Computed values

According to EAM (force field), Ag2 Cu5 (I4/mmm) (relaxed from Immm) has an energy relative to the I4/mmm structure of 0.00 meV/atom. At the DFT-HSE06 level, PuGa (R-3m) (remark: not the ground state; doubtful: it includes the strain energy of another functional's geometry) shows an energy relative to the I4/mmm structure of 536.9 meV/atom. At the SevenNet-0 (machine-learned potential) level, Ag2Zn5Al (Pbam) shows an energy relative to the I4/mmm structure of 5.91 meV/atom. At the AM05 level, Rh2Al3 (P-3m1) (remark: doubtful: it includes the strain energy of another functional's geometry) shows an energy relative to the I4/mmm structure of 81.97 meV/atom. At the RPA@r2SCAN level, tin monoselenide (P6_3/mmc) (remark: doubtful: it includes the strain energy of another functional's geometry) shows an energy relative to the I4/mmm structure of 44.57 meV/atom. At the RPA@r2SCAN level, calcium peroxide (Fm-3m) (remark: doubtful: a missing or small moment may come from starting with too little spin, or none) shows an energy relative to the I4/mmm structure of 602.3 meV/atom. According to RPA@r2SCAN, Cu1 Hf1 Pd2 (P4/mmm) has an energy relative to the I4/mmm structure of 56.05 meV/atom. At the RPA@r2SCAN level, Ir3Au (P4/mmm) shows an energy relative to the I4/mmm structure of -142.2 meV/atom. According to HSE06+D3(BJ), mercurous fluoride (P6_3mc) (remark: doubtful: it includes the strain energy of another functional's geometry) has an energy relative to the I4/mmm structure of 382.0 meV/atom. At the RPA@r2SCAN level, tin(II) telluride (P6_3/mmc) shows an energy relative to the I4/mmm structure of 3.10 meV/atom. According to DFT-HSE06, Ca1 Ni2 Sb2 (C2/m) (remark: doubtful: it includes the strain energy of another functional's geometry) has an energy relative to the I4/mmm structure of -9.42 meV/atom. At the SCAN+rVV10 level, Ag3 Ti2 (P4/nmm) (remark: doubtful: it includes the strain energy of another functional's geometry) shows an energy relative to the I4/mmm structure of -58.55 meV/atom. At the DFT-HSE06 level, Ag1 La2 Tb1 (P4/mmm) (remark: doubtful: it includes the strain energy of another functional's geometry) shows an energy relative to the I4/mmm structure of 3.96 meV/atom. At the SevenNet-l3i5 (machine-learned potential) level, Ag4 F2 Se1 (P2/m) shows an energy relative to the I4/mmm structure of -70.93 meV/atom. According to PET-OMAD-S (machine-learned potential), hcp indium (P6_3/mmc) (remark: doubtful) has an energy relative to the I4/mmm structure of 10.58 meV/atom. According to DFT-PBEsol, calcium carbide-III has an energy relative to the I4/mmm structure of -5.34 meV/atom. According to WC, Cu2 Pd1 Si1 (P4/mmm) (remark: doubtful: it includes the strain energy of another functional's geometry) has an energy relative to the I4/mmm structure of 17.80 meV/atom. According to DFT-HSE06, Al2 W1 Zn1 (I-4m2) (remark: doubtful: it includes the strain energy of another functional's geometry) has an energy relative to the I4/mmm structure of 29.94 meV/atom. At the DFT-HSE06 level, Cu1 Mg2 Zr1 (P4/mmm) (remark: doubtful: it includes the strain energy of another functional's geometry) shows an energy relative to the I4/mmm structure of 77.61 meV/atom. At the RPA@r2SCAN level, Ag3 Pt1 (P6_3/mmc) (P63/mmc starting geometry) shows an energy relative to the I4/mmm structure of 161.5 meV/atom. According to RPA@r2SCAN, Ir1 Li2 Mg1 (F-43m) (remark: doubtful: it includes the strain energy of another functional's geometry) has an energy relative to the I4/mmm structure of -37.47 meV/atom. At the DFT-HSE06 level, Ge2 Si1 (I4/mmm) (initial structure: MoSi2 type) (remark: doubtful: it includes the strain energy of another functional's geometry) shows an energy relative to the I4/mmm structure of 31.59 meV/atom.